Simulation summary

Q: What does BEEF-vdW give for Y$_{2}$CuLiC (P4/mmm)?
A: The atomic volume is 19.3 Å³ per atom.

Task: estimate the LDA result for Ag2SrSnCl6 (R3).
Answer: atomic volume 25.1 Å³ per atom

Q: What does LDA give for RuRhAl (Cmcm)?
A: The atomic volume is 13.5 Å³ per atom.

Q: What does BEEF-vdW give for IrPtRh2 (P2/m)?
A: The atomic volume is 14.8 Å³ per atom.